Calculated properties

With r2SCAN+rVV10, we obtain for a coherent epitaxial Os film on Cu(110) a misfit strain ε$_m$, fcc (110) reference at equal volume per atom (tensile positive) of -6.7 %. Calculations on a coherent epitaxial Os film on Al(110) with r2SCAN+rVV10 yield a misfit strain ε$_m$, fcc (110) reference at equal volume per atom (tensile positive) of 4.5 %. With r2SCAN+rVV10, we obtain for pseudomorphic Mo on bare MgO(100) a pseudomorphic strain of the layer relative to its own body-centred cubic (100) plane (positive when stretched) of -5.6 %. With r2SCAN+rVV10, we obtain for a coherent epitaxial Re film on Ir(111) a film strain from lattice mismatch, own HCP (0001) reference (+ = tensile, − = compressive) of -1.5 %. Calculations on a coherent epitaxial Co film on Ru(0001) with r2SCAN+rVV10 yield a film strain from lattice mismatch, own HCP (0001) reference (+ = tensile, − = compressive) of 9.4 %. Calculations on a coherent epitaxial Ta film on Ir(110) with r2SCAN+rVV10 yield a misfit strain ε$_m$, fcc (110) reference at equal volume per atom (tensile positive) of -7.6 %. With r2SCAN+rVV10, we obtain for a coherent epitaxial Co film on Ni(110) a misfit strain ε$_m$, fcc (110) reference at equal volume per atom (tensile positive) of -0.4 %. Calculations on a coherent epitaxial Al film on Ag(100) with r2SCAN+rVV10 yield an in-plane biaxial strain relative to the film's own bulk fcc (100) (positive = tensile) of 2.2 %. With r2SCAN+rVV10, we obtain for a coherent epitaxial Al film on Ru(0001) an in-plane biaxial strain relative to the film's own bulk fcc (111) (positive = tensile) of -4.4 %. Calculations on a coherent epitaxial Ru film on Ir(100) with r2SCAN+rVV10 yield a misfit strain ε$_m$, fcc (100) reference at equal volume per atom (tensile positive) of 1.7 %. Calculations on pseudomorphic Co on Fe(100) with r2SCAN+rVV10 yield a biaxial misfit strain relative to bcc (100) at equal atomic volume (tensile positive) of 3.4 %. With r2SCAN+rVV10, we obtain for a coherent epitaxial Mo film on Ta(100) a pseudomorphic strain of the layer relative to its own body-centred cubic (100) plane (positive when stretched) of 4.8 %. Calculations on a coherent epitaxial Os film on Ni(100) with r2SCAN+rVV10 yield a misfit strain ε$_m$, fcc (100) reference at equal volume per atom (tensile positive) of -9.2 %. Calculations on a coherent epitaxial Nb film on Pt(110) with r2SCAN+rVV10 yield a misfit strain ε$_m$, fcc (110) reference at equal volume per atom (tensile positive) of -5.4 %. Calculations on pseudomorphic Nb on Ag(100) with r2SCAN+rVV10 yield a pseudomorphic strain of the layer relative to its own body-centred cubic (100) plane (positive when stretched) of -12.5 % and a misfit strain ε$_m$, fcc (100) reference at equal volume per atom (tensile positive) of -1.8 %. Calculations on a coherent epitaxial Mo film on Nb(100) with r2SCAN+rVV10 yield a pseudomorphic strain of the layer relative to its own body-centred cubic (100) plane (positive when stretched) of 4.8 %. Calculations on pseudomorphic platinum on the bare (100) face of cubic-phase TaN with r2SCAN+rVV10 yield an in-plane biaxial strain relative to the film's own bulk fcc (100) (positive = tensile) of 11.8 % and a biaxial misfit strain relative to bcc (100) at equal atomic volume (tensile positive) of -0.4 %. Calculations on a coherent epitaxial Re film on W(100) with r2SCAN+rVV10 yield a biaxial misfit strain relative to bcc (100) at equal atomic volume (tensile positive) of 2.7 %. Calculations on a coherent epitaxial Rh film on Ni(111) with r2SCAN+rVV10 yield an in-plane biaxial strain relative to the film's own bulk fcc (111) (positive = tensile) of -8.5 %. Calculations on a coherent epitaxial Mg film on Ti(0001) with r2SCAN+rVV10 yield a film strain from lattice mismatch, own HCP (0001) reference (+ = tensile, − = compressive) of -7.8 %. Calculations on a coherent epitaxial Os film on Hf(0001) with r2SCAN+rVV10 yield a film strain from lattice mismatch, own HCP (0001) reference (+ = tensile, − = compressive) of 16.7 %. With r2SCAN+rVV10, we obtain for an epitaxial V film lattice-matched in plane to the bare MgO(100) substrate a pseudomorphic strain of the layer relative to its own body-centred cubic (100) plane (positive when stretched) of -0.3 %. Calculations on a coherent epitaxial W film on Nb(110) with r2SCAN+rVV10 yield a pseudomorphic strain of the layer relative to its own body-centred cubic (110) plane (positive when stretched) of 4.2 %. With r2SCAN+rVV10, we obtain for pseudomorphic Al on Hf(0001) an in-plane biaxial strain relative to the film's own bulk fcc (111) (positive = tensile) of 12.9 %. Calculations on a coherent epitaxial Zn film on Ir(100) with r2SCAN+rVV10 yield a misfit strain ε$_m$, fcc (100) reference at equal volume per atom (tensile positive) of -0.3 %. With r2SCAN+rVV10, we obtain for pseudomorphic osmium on the bare (100) face of cubic-phase TaN a biaxial misfit strain relative to bcc (100) at equal atomic volume (tensile positive) of 2.4 %. Calculations on a coherent epitaxial V film on W(100) with r2SCAN+rVV10 yield a pseudomorphic strain of the layer relative to its own body-centred cubic (100) plane (positive when stretched) of 6.3 %. Calculations on a coherent epitaxial Zn film on Au(110) with r2SCAN+rVV10 yield a misfit strain ε$_m$, fcc (110) reference at equal volume per atom (tensile positive) of 6.6 %. Calculations on pseudomorphic Ir on 1L-WSe$_2$ with r2SCAN+rVV10 yield an in-plane biaxial strain relative to the film's own bulk fcc (111) (positive = tensile) of 21.7 %. Calculations on a coherent epitaxial Rh film on Al(100) with r2SCAN+rVV10 yield an in-plane biaxial strain relative to the film's own bulk fcc (100) (positive = tensile) of 5.3 %. Calculations on a coherent epitaxial Rh film on Hf(0001) with r2SCAN+rVV10 yield an in-plane biaxial strain relative to the film's own bulk fcc (111) (positive = tensile) of 18.9 %. With r2SCAN+rVV10, we obtain for a coherent epitaxial Co film on Pd(110) a misfit strain ε$_m$, fcc (110) reference at equal volume per atom (tensile positive) of 11.8 %.